## Ru(0001) under a methylated silica monolayer that faces it with 2 methyl groups and 2 hydroxyl groups per Si8O12 cell, model low-k dielectric
RPBE+D4 results
remark: not checked against measurements; an idealized interface; its dispersion energy is unsure
work of adhesion of the interface: 0.304 J m⁻²

## Ta-terminated rock-salt TaN(111) / hcp Ru(0001) junction, stack given from the bottom upwards, 3:4 matched surface cells, coherency strain up to 0.2%, azimuthal misorientation 30° between successive crystals' close-packed rows
DFT (PBEsol) results
remark: the same calculation in r2SCAN missed its lab check; an idealized interface
work of adhesion (WoA) at the bottom TaN/top Ru interface: 6.01 J m⁻²

## Ti-terminated rock-salt TiN(111)/fcc Cu(111) interface, stack given from the bottom upwards, 9:13 matched surface cells, coherency strain up to 0.8%, azimuthal misorientation 14° between successive crystals' close-packed rows
DFT (r2SCAN) results
remark: this method missed its lab check; an idealized interface
work of adhesion (WoA) at the bottom TiN/top Cu interface: 3.71 J m⁻²

## the C54 TiSi2(001) / 4 atomic planes of bcc Ta(110) / C54 TiSi2(001) junction, listed from the bottom up, matched at 4:10:4 surface cells, strained by up to 1.2%, each crystal's close-packed rows turned from the last one's by 4° then 4°, with a the shortest axis and c the longest
DFT (r2SCAN) results
remark: this method missed its lab check; an idealized interface; it has moments that may be an artifact
W_adh between Ta and the upper TiSi₂ slab: 4.27 J m⁻²

## Cu(111) under a methylated silica monolayer that faces it with 2 methyl groups and 2 hydroxyl groups per Si8O12 cell, a model of a low-k dielectric
RPBE+D4 results
remark: not checked against measurements; an idealized interface; its dispersion energy is unsure
work of adhesion of the interface: 0.273 J m⁻²

## C11b MoSi2(110) / CsCl-type IrAl(110) junction, stack given from the bottom upwards, 8:11 matched surface cells, coherency strain up to 2%, azimuthal misorientation 13° between successive crystals' close-packed rows
RPBE results
remark: the same calculation in r2SCAN missed its lab check; an idealized interface
work of adhesion (WoA) at the bottom MoSi₂/top IrAl interface: 2.44 J m⁻²

## the CsCl-type NiAl(110) / 7 atomic planes of N-terminated rock-salt TaN(111) / CsCl-type NiAl(110) junction, listed from the bottom up, matched at 8:11:8 surface cells, strained by up to 2.4%, each crystal's close-packed rows turned from the last one's by 8° then 8°
DFT (r2SCAN) results
remark: this method missed its lab check; an idealized interface; a lower structure may exist
work of adhesion of the top NiAl on TaN: 1.28 J m⁻²

## Au(111) / Rh(111) heterojunction, both fcc, stack given from the bottom upwards, 13:16 matched surface cells, coherency strain up to 1.1%, azimuthal misorientation 14° between successive crystals' close-packed rows
RPBE results
remark: the same calculation in r2SCAN missed its lab check; an idealized interface
W_ad of the Au/Rh interface with Au below: 1.73 J m⁻²

## Si-terminated fluorite CoSi2(111) / CsCl-type IrAl(110) junction, listed from the bottom up, strained by up to 2.3%, each crystal's close-packed rows turned from the last one's by 9°
DFT (r2SCAN) results
remark: this method missed its lab check; an idealized interface
work of adhesion (WoA) at the bottom CoSi₂/top IrAl interface: 2.66 J m⁻²

## fcc Cu(111) / Al3W-terminated P6322 Al5W(10-10) junction, stack given from the bottom upwards, 8:1 matched surface cells, coherency strain up to 1.9%, azimuthal misorientation 8° between successive crystals' close-packed rows
DFT (PBEsol) results
remark: the same calculation in r2SCAN missed its lab check; an idealized interface
work of adhesion between lower Cu and upper Al₅W: 3.07 J m⁻²

## Mo(110) under a methylated silica monolayer that faces it with 4 methyl groups per Si8O12 cell, model low-k dielectric
DFT (r2SCAN) results
remark: not checked against measurements; an idealized interface
work of adhesion of the interface: 0.036 J m⁻²

## Rh2Si-terminated MnP-type RhSi(101) / 4 atomic planes of hcp Ru(0001) / Rh2Si-terminated MnP-type RhSi(101) junction, listed from the bottom up, matched at 3:12:3 surface cells, strained by up to 2.8%, close-packed rows parallel, the two leads twinned
RPBE results
remark: the same calculation in r2SCAN missed its lab check; an idealized interface
W_adh between Ru and the upper RhSi slab: 3.00 J m⁻²

## the C54 TiSi2(001) / 7 atomic planes of N-terminated rock-salt TiN(111) / hcp Ru(0001) junction, listed from the bottom up, matched at 3:7:9 surface cells, strained by up to 2.7%, each crystal's close-packed rows turned from the last one's by 18° then 19°, with a the shortest axis and c the longest
RPBE results
remark: the same calculation in r2SCAN missed its lab check; an idealized interface
work of adhesion (between the lower TiSi2 and the TiN): 2.09 J/m²
adhesion energy between the TiN and the upper Ru: 1.90 J m⁻²

## fcc Au(111) / bcc Mo(110) junction, bottom-to-top order, commensurate at 14:15 surface unit cells, ≤1% strain, close-packed directions aligned
DFT (r2SCAN) results
remark: this method missed its lab check; an idealized interface
W_ad of the Au/Mo interface with Au below: 3.14 J m⁻²

## (001)_fcc/(101̄0)_hcp interphase boundary between Cu and Ru, stack given from the bottom upwards, 11:6 matched surface cells, coherency strain up to 1.8%, azimuthal misorientation 18° between successive crystals' close-packed rows
RPBE results
remark: the same calculation in r2SCAN missed its lab check; an idealized interface
W_ad of the Cu/Ru interface with Cu below: 2.68 J m⁻²

## rocksalt-TiC(001)/fcc-Cu(111) interface, stack given from the bottom upwards, 3:5 matched surface cells, coherency strain up to 1.3%, azimuthal misorientation 14° between successive crystals' close-packed rows
DFT (r2SCAN) results
remark: this method missed its lab check; an idealized interface
work of adhesion (WoA) at the bottom TiC/top Cu interface: 1.99 J m⁻²

## the bcc W(110) / 1 atomic plane of rock-salt TiN(001) / bcc W(110) junction, listed from the bottom up, matched at 15:12:15 surface cells, strained by up to 2.2%, each crystal's close-packed rows turned from the last one's by 8° then 8°
DFT (r2SCAN) results
remark: this method missed its lab check; an idealized interface; a layer is distorted or partly rebuilt; it has moments that may be an artifact; a lower structure may exist
adhesion energy between the TiN and the upper W: 4.21 J m⁻²

## bcc W(110) / Mo-terminated A15 Mo3Al(001) junction, bottom-to-top order, commensurate at 14:4 surface unit cells, ≤2.6% strain, close-packed directions aligned
DFT (PBEsol) results
remark: the same calculation in r2SCAN missed its lab check; an idealized interface
work of adhesion between lower W and upper Mo₃Al: 5.12 J m⁻²

## junction formed by inserting 2 atomic layers of hexagonal close-packed titanium (0001) between two (110) faces of body-centered cubic tungsten, lowest layer listed first, matched at 15:14:15 surface cells, strain within 1.3%, close-packed rows parallel
DFT (PBEsol) results
remark: the same calculation in r2SCAN missed its lab check; an idealized interface; a layer is distorted or partly rebuilt
adhesion energy per unit area between the Ti and the upper W: 5.42 J m⁻²

## the fcc Ag(111) / fcc Ir(111) junction, listed from the bottom up, matched at 12:13 surface cells, strained by up to 1.3%, each crystal's close-packed rows turned from the last one's by 16°
RPBE results
remark: the same calculation in r2SCAN missed its lab check; an idealized interface
W_ad of the Ag/Ir interface with Ag below: 1.74 J m⁻²

## contact between (111)-oriented fcc Ir and (110)-oriented CsCl-type NiAl, bottom-to-top order, commensurate at 13:7 surface unit cells, ≤1.4% strain, close-packed directions aligned
DFT (PBEsol) results
remark: the same calculation in r2SCAN missed its lab check; an idealized interface
work of adhesion between lower Ir and upper NiAl: 4.44 J m⁻²

## metal/barrier/metal stack of bcc Mo(110), 3 atomic planes of N-terminated NaCl-structure TiN(111), and bcc Mo(110), lowest layer listed first, matched at 10:9:10 surface cells, strain within 0.9%, close-packed rows parallel
RPBE results
remark: the same calculation in r2SCAN missed its lab check; an idealized interface
adhesion energy between the TiN and the upper Mo: 3.78 J m⁻²

## contact between (111)-oriented fcc Rh and (110)-oriented CsCl-type IrAl, bottom-to-top order, commensurate at 10:5 surface unit cells, ≤2.7% strain, close-packed directions aligned
RPBE results
remark: the same calculation in r2SCAN missed its lab check; an idealized interface
work of adhesion between lower Rh and upper IrAl: 3.29 J m⁻²

## the fcc Cu(111) / fluorite PtAl2(110) junction, listed from the bottom up, matched at 14:3 surface cells, strained by up to 2.4%, each crystal's close-packed rows turned from the last one's by 4°
RPBE results
remark: the same calculation in r2SCAN missed its lab check; an idealized interface
work of adhesion between lower Cu and upper PtAl₂: 1.91 J m⁻²

## W2N (fcc metal with ordered N in half of its octahedral holes)(001) / fcc Cu(111) junction, stack given from the bottom upwards, 3:10 matched surface cells, coherency strain up to 1.1%, azimuthal misorientation 14° between successive crystals' close-packed rows
RPBE results
remark: the same calculation in r2SCAN missed its lab check; an idealized interface
work of adhesion (WoA) at the bottom W₂N/top Cu interface: 2.14 J m⁻²

## hcp Ru(0001) / 3 atomic planes of N-terminated rock-salt TiN(111) / CsCl-type RuAl(110) junction, stack listed bottom to top, 12:10:6 surface unit cells, maximum strain 3.8%, twist between close-packed rows of successive crystals 27° then 21°
RPBE results
remark: the same calculation in r2SCAN missed its lab check; an idealized interface
W_ad of the Ru(bottom)/TiN interface: 2.81 J m⁻²
work of adhesion of the top RuAl on TiN: 2.47 J m⁻²

## the hcp Ru(0001) / 4 atomic planes of CsCl-type RuAl(110) / hcp Ru(0001) junction, listed from the bottom up, matched at 15:8:15 surface cells, strained by up to 2.6%, close-packed rows parallel
DFT (r2SCAN) results
remark: this method missed its lab check; an idealized interface; it has moments that may be an artifact
adhesion energy between the RuAl and the upper Ru: 4.67 J m⁻²

## the fcc Ir(111) / one sheet of h-BN / fcc Ir(111) junction, listed from the bottom up, matched at 13:16:13 surface cells, strained by up to 1.2%, each crystal's close-packed rows turned from the last one's by 14° then 14°, the two leads twinned, taking the sheet's zigzag rows
rev-vdW-DF2 results
remark: the same calculation in r2SCAN missed its lab check; an idealized interface
work of adhesion (between the h-BN and the upper Ir): 0.47 J/m²

## the N-terminated rock-salt TaN(111) / fcc Cu(111) junction, listed from the bottom up, matched at 9:13 surface cells, strained by up to 1.2%, each crystal's close-packed rows turned from the last one's by 14°
DFT (PBEsol) results
remark: the same calculation in r2SCAN missed its lab check; an idealized interface
work of adhesion (WoA) at the bottom TaN/top Cu interface: 1.27 J m⁻²

## C11b WSi2(110) / 4 atomic planes of hcp Ru(0001) / C11b WSi2(110) junction, lowest layer listed first, matched at 1:3:1 surface cells, strain within 2.5%, close-packed rows parallel
RPBE results
remark: the same calculation in r2SCAN missed its lab check; an idealized interface; a lower structure may exist
W_adh between Ru and the upper WSi₂ slab: 4.16 J m⁻²

## fcc Rh(111)/TiN(001)/fcc Rh(111) junction with 2 atomic layers of rock-salt TiN, lowest layer named first, shared in-plane supercell holding 16:11:16 surface cells, peak strain 1.6%, angle between close-packed rows across the lower interface 4°, across the upper 4°, metal on both sides oriented alike
DFT (r2SCAN) results
remark: this method missed its lab check; an idealized interface; it has moments that may be an artifact
adhesion energy between the TiN and the upper Rh: 2.02 J m⁻²

## Ag(111) / Cu(111) heterojunction, both fcc, stack given from the bottom upwards, 3:4 matched surface cells, coherency strain up to 0.3%, azimuthal misorientation 30° between successive crystals' close-packed rows
RPBE results
remark: the same calculation in r2SCAN missed its lab check; an idealized interface
W_ad of the Ag/Cu interface with Ag below: 1.32 J m⁻²